Calculated properties

Compound; Symmetry; System; Theory; Remark; Result
GeSiCSn; Pmm2; B incorporated on the C sublattice (B_C) (next to 4 Sn), site fraction 1/8; HSE06; -; density of electronic states g(E) within roughly 0.4 eV on either side of the Fermi level 0.082 states/eV per atom
Ta₃Al₂C; P4₁32; F incorporated on the C sublattice (F_C), site fraction 1/4; r2SCAN; -; "unit-cell parameter a 7.078 angstrom; average distance from the dopant site to its 6 nearest neighbors 2.309 angstrom; ΔV/V (per-atom volumes) 0.805 %"
RbCdInCl6; P312; (11-20) surface, 10.0 Å film; r2SCAN; -; ionisation energy 7.67 eV
Mg₂NbRh₄In; P4/mmm; Ni incorporated on the Rh sublattice (Ni_Rh), site fraction 1/16; PBEsol; -; density of electronic states g(E) within roughly 0.4 eV on either side of the Fermi level 0.398 states/eV per atom
Mg₅BeS₃Te₃; Cm; -; r2SCAN; -; "density 3.273 g/cm^3; average nearest-neighbor distance ⟨dNN⟩ 2.434 angstrom; unit-cell parameter a 15.78 angstrom; cell length b 4.220 angstrom; length of lattice vector c 9.589 angstrom; β (conventional cell) 104.4 degrees"
Nb₄N₅; I4/m; -; r2SCAN; -; formation energy -1.29 eV/atom
lithium azide; R-3m; (11-20) surface, 9.7 Å thick film; GW (G₀W₀@r²SCAN); doubtful; computed VBM–CBM gap 7.71 eV
Cu2HgSnTe4; I-42m; -; PBE0; -; "computed maximum gap around the Fermi energy 1.051 eV; computed E_gap (HOMO-LUMO) 1.051 eV"
CaPd₆In₆; C2/m; neutral Pd vacancy defect (Vac_Pd) (site 1 of 2), cell size N_atoms = 26; HSEsol; -; density of electronic states g(E) within roughly 0.4 eV on either side of the Fermi level 0.371 states/eV per atom
TiTaMoAl; P4mm; -; PBEsol; -; formation energy -0.28 eV/atom
W₈Cr; I4/mmm; (110) surface, 13.2 Å thick film; r2SCAN; -; work function φ 4.92 eV
Cu₂PdCo₄Ni; P4/mmm; -; PBEsol; -; "density of electronic states g(E) within roughly 0.4 eV on either side of the Fermi level 1.208 states/eV per atom; near-EF spin polarization -69.98 %; largest local magnetic moment (spin contribution) 1.696 Bohr magnetons"
Sc₄As₃Te; Cmmm; Mo incorporated on the Sc sublattice (Mo_Sc) (next to 5 As and 1 Te), site fraction 1/16; SCAN+rVV10; doubtful: it includes the strain energy of another functional's geometry; substitutional energy 4.22 eV
ordered LaAs₀.₅Sb₀.₅; P4/mmm; -; PBEsol; without LO-TO splitting; highest phonon wavenumber at q = 0 (without LO–TO splitting) 158 cm⁻¹
Mg5PdAl; P4/mmm; Cu substituting for Mg (14-fold site), 1 in 20; PBEsol; -; density of electronic states g(E) within roughly 0.4 eV on either side of the Fermi level 0.354 states/eV per atom
Ti₅ZnSb₂; I4/mcm; (101) surface, 9.2 Å thick film; PBEsol; -; E_surf 1.73 J/m^2